DFT results

PBEsol on HSE06 geometries gives Sb on Si's site next to a vacancy of Si in diamond cubic Si [Fd-3m] (charge 0, spin 1/2, about Cs symmetry, nucleus: Si with 4 Si at 2.34 to 2.38 Å, 5.92 Å from the atom with the most spin, mean of 2 alike) (remark: the ground state is unsure; the isotropic part lacks core polarization) an isotropic ²⁹Si hyperfine coupling a of -9.94 MHz and an axial ²⁹Si hyperfine coupling b (A∥ = a + 2b) of -2.91 MHz.
PBEsol on HSE06 geometries gives Ti on Si's site next to a vacancy of Si in 4H-SiC [P63mc] (4H polytype, charge -2, spin 1, on the hexagonal site of Si and the quasi-cubic site of Si, about Cs symmetry, nucleus: Si with 4 C at 1.83 to 1.91 Å, 1.83 Å from the atom with the most spin, mean of 2 alike, the highest in isotropic coupling's size of 3 such) (remark: the isotropic part lacks core polarization) an isotropic ²⁹Si hyperfine coupling a of 9.72 MHz and an axial ²⁹Si hyperfine coupling b (A∥ = a + 2b) of 0.04 MHz.